r²SCAN + T-matrix run on c-boron arsenide, Ga_B, charge state q = 0 (remark: not checked against measurements) finished: ν_res for phonon scattering = 3.6 THz
r²SCAN + T-matrix run on rhombohedral indium gallium zinc oxide in R3m, F_O, ordered configuration, O site with Ga_1Zn_3 coordination, +1 charge state (remark: not checked against measurements; the defect's scattering is probably a little low; a weak resonance can come from the cell's size; the real, disordered material conducts heat much less well) finished: ν_res for phonon scattering = 2.1 THz
HSE06 (partly with r²SCAN force constants) + T-matrix run on C in Fd-3m, Nb on C's site, charge -1, 2 unpaired electrons (remark: not checked against measurements; leaves out scattering by the defect's spin or reorientation; from a small supercell, whose images affect the defect strongly) finished: ν_res for phonon scattering = 4.9 THz
HSE06 (partly with r²SCAN force constants) + T-matrix run on 4H-silicon carbide, Mo_C, 4H polytype, C(h) site, neutral, Mo relaxed off-site into an interstitial-vacancy-like configuration (remark: not checked against measurements; from a small supercell, whose images affect the defect strongly) finished: ν_res for phonon scattering = 5.2 THz
PBEsol (partly with r²SCAN force constants) + T-matrix run on wurtzite aluminum nitride in P63mc, Ta_Al, in the q = +2 charge state (remark: not checked against measurements; the defect's scattering is probably a little low; a weak resonance can come from the cell's size) finished: ν_res for phonon scattering = 3.1 THz
HSE06 (partly with r²SCAN force constants) + T-matrix run on α-aluminum oxide, Cu_i, in the q = +1 charge state (remark: not checked against measurements; the defect's scattering is probably a little low; a weak resonance can come from the cell's size) finished: ν_res for phonon scattering = 2.3 THz
r²SCAN + T-matrix run on diamond cubic silicon, Pd_Si, charge state q = 0 (remark: not checked against measurements; rough, as its electronic state depends on the k-points; rough, as an atom is too loosely held to be harmonic) finished: ν_res for phonon scattering = 1.1 THz
HSE06 (partly with r²SCAN force constants) + T-matrix run on cubic boron nitride, substitutional Zn on the B site, net charge: +1, number of unpaired electrons: 2 (remark: not checked against measurements; the defect's scattering is probably a little low; a weak resonance can come from the cell's size; leaves out scattering by the defect's spin or reorientation; rough, as its spin state depends on the k-points) finished: ν_res for phonon scattering = 6.3 THz
r²SCAN + T-matrix run on wurtzite gallium nitride in P63mc, Br_N, in the q = +2 charge state (remark: not checked against measurements; the defect's scattering is probably a little low; a weak resonance can come from the cell's size) finished: ν_res for phonon scattering = 2.8 THz
PBEsol (partly with r²SCAN force constants) + T-matrix run on zinc-blende InAs in F-43m, Ga on In's site, neutral (remark: not checked against measurements; the host's gap nearly or wholly closes in this functional) finished: ν_res for phonon scattering = 2.2 THz
r²SCAN + T-matrix run on zinc-blende Ge0.5Si0.5, Sn_Si, ordered cell, neutral defect (remark: not checked against measurements; the real, disordered material conducts heat much less well) finished: ν_res for phonon scattering = 2.2 THz
r²SCAN + T-matrix run on diamond-cubic germanium, Ni_i, charge state q = 0 (remark: not checked against measurements; rough, as an atom is too loosely held to be harmonic) finished: ν_res for phonon scattering = 1.5 THz